Computed values

Within DFT (r2SCAN), KCuCl₂ [R3̄m] (+1% biaxial strain in the (0001) plane) is found to have an out-of-plane strain ε⊥ for the (0001) orientation of -0.796 %.

Within r2SCAN+D3(BJ), WSSe [R3m] (+0.5% biaxial strain in the (0001) plane) is found to have an out-of-plane strain ε⊥ for the (0001) orientation of -0.252 %.

Sc₂InAl₂N₅ [R3̄m] (-3.6% biaxial strain in the (0001) plane) was studied in DFT (r2SCAN), where its out-of-plane strain ε⊥ for the (0001) orientation equals 1.348 %.

Within DFT-PBEsol, SnSi₂Ge₃ [P3m1] (-1.5% biaxial strain in the (0001) plane) is found to have an out-of-plane strain ε⊥ for the (0001) orientation of 0.778 %.

Within DFT (r2SCAN), CdHfN₂ [R3̄m] (+0.8% biaxial strain in the (0001) plane) is found to have an out-of-plane strain ε⊥ for the (0001) orientation of -0.532 %.

Within DFT (r2SCAN), ScInAlN₃ [P3m1] (+2% biaxial strain in the (0001) plane) is found to have an out-of-plane strain ε⊥ for the (0001) orientation of -0.825 %.

Within DFT (r2SCAN), La₄Ti₃O₁₂ [R3̄] (+1.5% biaxial strain in the (0001) plane) is found to have an out-of-plane strain ε⊥ for the (0001) orientation of -1.130 %.

Within r2SCAN+rVV10, HgGeS [P3m1] (-2.4% biaxial strain in the (0001) plane) is found to have an out-of-plane strain ε⊥ for the (0001) orientation of 2.053 %.

Within DFT (r2SCAN), AgAlS2 [P3m1] (-3% biaxial strain in the (0001) plane) is found to have an out-of-plane strain ε⊥ for the (0001) orientation of 1.568 %.

In2GaTe3 [P-3m1] (+2% biaxial strain in the (0001) plane) was studied in DFT (r2SCAN), where its out-of-plane strain ε⊥ for the (0001) orientation equals -2.285 %.

Within r2SCAN+D3(BJ), Hf3PtSe8 [P-3m1] (+1.6% biaxial strain in the (0001) plane) is found to have an out-of-plane strain ε⊥ for the (0001) orientation of -1.032 %.

HfSi₅C₆ [R3] (+3% biaxial strain in the (0001) plane) was studied in DFT (r2SCAN), where its out-of-plane strain ε⊥ for the (0001) orientation equals -1.348 %.

Within DFT (r2SCAN), TiMo₂Si₂C₅ [R3m] (-1% biaxial strain in the (0001) plane) is found to have an out-of-plane strain ε⊥ for the (0001) orientation of 0.693 %.

Within DFT (r2SCAN), ecandrewsite (zinc metatitanate) (+1.2% biaxial strain in the (0001) plane) is found to have an out-of-plane strain ε⊥ for the (0001) orientation of -0.981 %.

Within DFT (r2SCAN), BeZnTe2 [P3m1] (-0.75% biaxial strain in the (0001) plane) is found to have an out-of-plane strain ε⊥ for the (0001) orientation of 0.309 %.

Ba₂BiNbO₆ [R3̄] (-2% biaxial strain in the (0001) plane) was studied in DFT (r2SCAN), where its out-of-plane strain ε⊥ for the (0001) orientation equals 2.274 %.

Within DFT (r2SCAN), A-type Y2O3 [P-3m1] (+2.4% biaxial strain in the (0001) plane) is found to have an out-of-plane strain ε⊥ for the (0001) orientation of -2.686 %.

Pb₄SnSe₂Te₃ [R3m] (-4.5% biaxial strain in the (0001) plane) was studied in DFT (r2SCAN), where its out-of-plane strain ε⊥ for the (0001) orientation equals 4.802 %.

Within DFT (r2SCAN), TaNb₅S₆ [P3̄1m] (+3% biaxial strain in the (0001) plane) is found to have an out-of-plane strain ε⊥ for the (0001) orientation of -2.188 %.

Within DFT (r2SCAN), NaH₃N₃C₃O₃Cl [R3m] (-2.25% biaxial strain in the (0001) plane) is found to have an out-of-plane strain ε⊥ for the (0001) orientation of 2.502 %.

Within DFT (r2SCAN), MgSc2GeO6 [P-3m1] (-1.6% biaxial strain in the (0001) plane) is found to have an out-of-plane strain ε⊥ for the (0001) orientation of 3.117 %.

PbRuTeO₆ [P312] (-1% biaxial strain in the (0001) plane) was studied in hybrid DFT (HSE06), where its out-of-plane strain ε⊥ for the (0001) orientation equals 1.062 %.

Ir4Ni [R-3m] (-3% biaxial strain in the (0001) plane) was studied in DFT (r2SCAN), where its out-of-plane strain ε⊥ for the (0001) orientation equals 1.827 %.

Within DFT (r2SCAN), MgCd₂S₃ [P3m1] (-2% biaxial strain in the (0001) plane) is found to have an out-of-plane strain ε⊥ for the (0001) orientation of 1.874 %.